First-principles data

Q: What does linear response in PBEsol give for AcRuH3 (Pm-3m)?
A: The electron-phonon coupling λ is 0.60.